First-principles data

We ran harmonic transition-state theory on r2SCAN+rVV10//rev-vdW-DF2 on the reaction Si2H6* → SiH3SiH2* + H* on Mo(110) precovered with 8.0 O per nm² (1.12 nm² cell) (remark: the same calculation in rev-vdW-DF2 missed its lab check on clean surfaces' barriers; the layer rearranges into a higher form than its reference, and a lower one may exist) and found that its common logarithm of the reaction probability per surface collision from the gas phase at 300 °C, layer blocking not included is 0.0.
We ran ωB97X-D3(BJ) on gaseous GaH2(NHtBu) (name: (tert-butylamido)dihydridogallium) and found that its Ga Hirshfeld charge is 0.40 e, its stockholder (Hirshfeld) charge on each H atom attached solely to the central Ga is -0.13 e and its Hirshfeld charge on the tert-butylamido ligand is -0.14 e.
We ran r2SCAN+rVV10 on a free-standing (001) film of 6 cation layers cut from tetragonal (P42/nmc) HfO2 (indexed on a 3.6 × 3.6 × 5.2 Å cell, with 2 × (O replaced by NH) on each face per 25 Å² cell) (remark: not checked against measurements) and found that its E_rel of the parent crystal (reference: bulk monoclinic P21/c) is 127.8 meV per cation.
When the gas-phase insertion reaction of SiCl2 with AlF3 giving Al(SiCl2F)F2 is calculated with r2SCAN-D4 on a saddle from the learned potential OrbMol-v2 (remark: not checked against measurements; DFT didn't confirm this saddle), the electronic energy of the transition state for step 2 of 2 on the singlet pathway relative to the separated reactants is -82.3 kJ mol⁻¹.
When the reaction aniline → NHPh* + H* (by N-H scission) on non-crystalline RuO2 skin on Ru(0001) carrying 3.8 OH groups per nm² (native oxide of ruthenium, modelled) (1.57 nm² slab cell, gas phase at 10 Pa) is calculated with transition-state theory on optB88-vdW//r2SCAN+rVV10 (remark: r2SCAN+rVV10 missed its lab check on sticking probabilities; its electronic state is in doubt; one patch of a glass that a learned potential made; the product can fall back, so it assumes a further step that takes 1 s; with estimated vibrations), the log10 of the net rate per site in s⁻¹ at 150 °C, ignoring competing reactions is -9.6, the log10 of the net rate per site in s⁻¹ at 250 °C, ignoring competing reactions is -7.6, the log10 of the net rate per site in s⁻¹ at 350 °C, ignoring competing reactions is -7.0 and the log10 of the net rate per site in s⁻¹ at 450 °C, ignoring competing reactions is -7.8.
We ran LAK on r2SCAN geometries on a Ga atom (bonded to 4 O; 3.64 Å from the defect) at an O vacancy (charge +2; the missing O was bonded to 2 In and 1 Ga; nearest metals In at 2.1 Å, In at 2.4 Å, Ga at 2.6 Å, Ga at 3.6 Å and In at 3.7 Å) in amorphous indium-gallium oxide (1:1 In:Ga) (remark: such values missed their lab check; a learned potential made the glass; includes a lasting rearrangement of the glass) and found that its quadrupole interaction constant C_Q of the ⁷¹Ga nucleus is -7.9 MHz.
When CCOH(ads) → CCO(ads) + H(ads) on the Cu(111) surface is calculated with r2SCAN+rVV10//rev-vdW-DF2 (remark: the same calculation in rev-vdW-DF2 missed its lab check), the activation energy (E_a) relative to the adsorbed reactant state is 0.63 eV.
When splitting of chemisorbed SiCl2 into adsorbed SiCl and a chlorine adatom on Si-terminated CoSi2(111) is calculated with optB88-vdW//rev-vdW-DF2 (remark: not checked against measurements), the ΔE_rxn (species adsorbed separately) is 0.20 eV.
When Hf0.5Zr0.5O2 in the tetragonal P42/nmc structure with Gd replacing 6.25% of the cations, charge-balanced by vacancies on 1.56% of the O sites (Hf15Zr15Gd2O63 SQS supercell, one configuration, matched to the polar phase's (001) plane at 0% biaxial strain, own lowest-energy orientation) is calculated with PBEsol (remark: the same calculation in r2SCAN+rVV10 missed its lab check), the energy above the polar Pca2_1 film is 25.1 meV per formula unit.
When SiCl2I* on Si-terminated t-MoSi2(112) is calculated with rev-vdW-DF2 (remark: some starts fell apart, so it may be short-lived), the shortest adsorbate-surface Si-Si bond length is 2.34 angstrom, the maximum Cl-Si bond length within the adsorbate is 2.08 angstrom and the Si–I bond length in the adsorbate is 2.48 angstrom.
We ran PBE0-D3(BJ)//ωB97X-D3(BJ) on e + Al(NH2) → Al+ + NH2- + e (ion-pair production, gas phase) (remark: not checked against measurements) and found that its reaction threshold energy from thermochemistry at 0 K is 9.75 eV.
When an O atom (bonded to 1 In, 1 Ga and 1 Zn; 2.95 Å from the defect) at an O vacancy holding two H (charge 0; as two H on metals; the missing O was bonded to 2 In, 1 Ga and 1 Zn; nearest metals In at 2.0 Å, Ga at 2.3 Å, In at 2.5 Å, Zn at 2.5 Å and Zn at 3.4 Å) in low-density a-InGaZnO4 model with ρ = 4.75 g·cm⁻³ is calculated with r2SCAN (remark: not checked against measurements; a learned potential made the glass; with the core hole its sign may differ), the initial-state O 1s binding energy relative to the average for oxygen in the defect-free film is -0.04 eV and the defect-induced initial-state shift in the O 1s binding energy of the same atom is -0.02 eV.
We ran harmonic transition-state theory on r2SCAN+rVV10//rev-vdW-DF2 on the reaction Rh(C2H4)2(acac)* + O* → Rh(CH3C(O)CHC(CH2)O)(C2H4)2* + OH* on Rh(211) (acac: acetylacetonate) (remark: the same calculation in rev-vdW-DF2 missed its lab check on barriers; the slab's lower magnetic state isn't used) and found that its 200 °C forward rate constant per site at unit coverages, log10(k/s⁻¹) is 3.8, its 300 °C forward rate constant per site at unit coverages, log10(k/s⁻¹) is 5.3, its 400 °C forward rate constant per site at unit coverages, log10(k/s⁻¹) is 6.3 and its log10 of the backward rate constant in site⁻¹ s⁻¹ at 300 °C and unit coverages is -10.2.
When H interstitial at the (0001) I1 stacking fault in indium mononitride (space group P63mc) (charge state +1) is calculated with HSE06 on r2SCAN geometries (remark: not checked against measurements), the minimum segregation energy over sites in the planar fault, for the side of the polar fault on which the defect has the lower energy, negative if bound to the fault is -0.024 eV.
We ran r2SCAN+rVV10 on Ti(OMe)4 adsorbed on TiN(111), with a full layer of NH in the places of the next N (adsorbed as the whole molecule, 1.08 per square nanometre) (remark: an idealized termination) and found that its smallest H-acceptor separation among surface-donated N-H···O hydrogen bonds is 2.13 angstrom and its largest change in d(Ti–O) from the free to the adsorbed molecule is 0.012 angstrom.
We ran PBEsol on Hf0.5Zr0.5O2 in the tetragonal P42/nmc structure with Gd replacing 12.5% of the cations, charge-balanced by vacancies on 3.12% of the O sites (Hf14Zr14Gd4O62 SQS supercell, one configuration, matched to the polar phase's (111) plane at 0% biaxial strain, own lowest-energy orientation) (remark: not checked against measurements; the tetragonal cell is distorted, and is tetragonal only on average; nearer to cubic than to tetragonal) and found that its mean optical dielectric constant is 5.25.